At the r2SCAN+U level, Na₂AgCeBr₆ in C2 shows an energy offset ΔE to the next same-spin valence band of 0.68 eV and an energy offset to the valence-band maximum of the other spin channel of 0.68 eV. At the r2SCAN+rVV10 level, C₁₀H₁₂Br₂CuN₄O₂ in P1̄ shows an energy offset ΔE to the next same-spin valence band of 0.25 eV. At the r2SCAN+U level, Li₂MnSiO₄ in Pc shows an energy offset ΔE to the next same-spin valence band of 0.00 eV. According to r2SCAN+U, GdCrO3 in Pnma has an energy offset ΔE to the next same-spin valence band of 0.00 eV. At the r2SCAN+U level, CaV₂(PO₄)₂ in C2/c shows an energy offset ΔE to the next same-spin valence band of 0.00 eV and an energy offset to the valence-band maximum of the other spin channel of 0.35 eV. At the r2SCAN+U level, Ni₂UO₂(PO₄)₂ in C2/m shows an energy offset ΔE to the next same-spin valence band of 0.13 eV. At the r2SCAN+rVV10 level, C₂₈H₂₄CoN₄O₁₀ in P1̄ shows an energy offset ΔE to the next same-spin valence band of 0.04 eV. According to r2SCAN meta-GGA, Gd₅O₄(TeO₃)₂Br₃ in C2/m has an energy offset ΔE to the next same-spin valence band of 0.00 eV. According to r2SCAN+U, NaNdFeWO6 in P21 has an energy offset ΔE to the next same-spin valence band of 0.00 eV. At the r2SCAN+rVV10 level, FrCuPuTe₃ in Cmcm shows an energy offset ΔE to the next same-spin valence band of 0.03 eV. At the r2SCAN meta-GGA level, LiRhF₆ in R3̄ shows an energy offset ΔE to the next same-spin valence band of 0.48 eV. At the r2SCAN+rVV10 level, Cs4LaCe3S8 in R-3m shows an energy offset ΔE to the next same-spin valence band of 0.00 eV and an energy offset to the valence-band maximum of the other spin channel of 2.04 eV.